DFT results

In experiments on Zr3Ge (tP32 (Ti3P), P42/n), the band gap is 0 eV (a metal, no gap). With HSE06, we obtain for Zr3Ge [Pm-3n] a theoretical energy band gap of 0.00 eV.